compound & case & functional & remark & thermodynamic transition level ε(+3/+2) relative to the valence band maximum of amorphous In2O3 [eV] \\
\hline
an O vacancy with added S near the interface of amorphous HfO2 on amorphous In2O3 & 5.4 Å into the amorphous HfO2 from interface 1 & TASK & one site in one model; a metastable level in HSE06; includes a wider rearrangement of the stack; an unsure charge correction; the same calculation in HSE06 missed its lab check & 0.61 \\